* wurtzite ZnO, tin–vacancy defect pair (SnZn–VO), charge +2, atom: Sn with 3 O at 2.06 to 2.07 Å, part of the defect: HSE06 ΔSCF on r²SCAN geometries (remark: such values missed their lab check, which had only other elements) Sn 3d binding energy minus that of tin substituting for zinc in charge state +2 -1.01 eV
* α-SnO (P4/nmm), vacancy of Sn, charge -2, atom: Sn with 4 O at 2.12 to 2.33 Å, 3.5 Å from the defect: HSE06 ΔSCF on r²SCAN geometries (remark: such values missed their lab check, which had only other elements) Sn 3d BE shift vs. pristine crystal -0.64 eV
* Ga1 In1 O4 Zn1 (P2/m, No. 10), tin–zinc defect pair (SnIn–ZnGa), Ga and Zn ordered in rows, charge 0, on the In site with 6 O at 2.17 to 2.23 Å, atom: Sn with 6 O at 2.08 to 2.13 Å, part of the defect: PBEsol ΔSCF on r²SCAN geometries (remark: such values missed their lab check, which had only other elements) Sn 3d binding energy minus that of tin substituting for gallium in charge state +1 -0.59 eV
* diamond cubic Si (Fd-3m), Sn on Si's site next to interstitial H, charge +1, atom: Sn with 1 H at 1.85 Å and 3 Si at 2.50 to 2.52 Å, part of the defect: r²SCAN ΔSCF (remark: such values missed their lab check, which had only other elements; one k-point can split like atoms by about 0.3 eV) Sn 3d binding energy minus that of tin substituting for silicon in charge state 0 1.02 eV, Sn 3d BE shift due to initial-state effects, relative to the Sn-on-Si defect at q = 0 0.99 eV, final-state contribution to the Sn 3d core-level shift relative to Sn on the Si site in charge state 0 0.03 eV
* amorphous Al2O3 film on SnO(001), Sn atom (bonded to 4 O at 2.17 to 2.25 Å; 6.5 Å into the SnO from the interface) in a stack: PBEsol ΔSCF on HSE06+D3(BJ) geometries (remark: atoms' shifts narrowly missed their lab check; one small model of the interface) tin 3d binding energy minus its average over the interior of the SnO -0.02 eV, initial-state Sn 3d CLS (vs. SnO interior average) -0.02 eV, final-state contribution to the Sn 3d core-level shift relative to the mean line inside the SnO 0.00 eV
* α-Ge, nitrogen–tin defect pair (NGe–SnGe), at the measured lattice, charge -1, atom: Sn with 1 N at 2.14 Å and 3 Ge at 2.66 Å, part of the defect: r²SCAN ΔSCF (remark: such values missed their lab check, which had only other elements; one k-point can split like atoms by about 0.3 eV) Sn 3d binding energy minus that of tin substituting for germanium in charge state 0 0.13 eV, Sn 3d BE shift due to initial-state effects, relative to the Sn-on-Ge defect at q = 0 0.09 eV, final-state contribution to the Sn 3d core-level shift relative to Sn on the Ge site in charge state 0 0.04 eV
* rutile SnO2, tungsten substituting for tin (WSn), charge +2, atom: Sn with 6 O at 2.03 to 2.18 Å, 3.2 Å from the defect: PBEsol ΔSCF on r²SCAN geometries (remark: such values missed their lab check, which had only other elements) Sn 3d BE shift vs. pristine crystal 0.93 eV
* alpha-quartz SiO2 (P3221), Mg on Si's site next to Sn on Si's site, charge -2, atom: Sn with 4 O at 1.87 to 1.96 Å, part of the defect: HSE06 ΔSCF on r²SCAN geometries (remark: such values missed their lab check, which had only other elements) Sn 3d binding energy minus that of tin substituting for silicon in charge state 0 -2.39 eV